According to PET-OMat-S (machine-learned potential), PuOsB4 (Cmmm) (remark: not the ground state) has a formation energy of -0.51 eV atom⁻¹.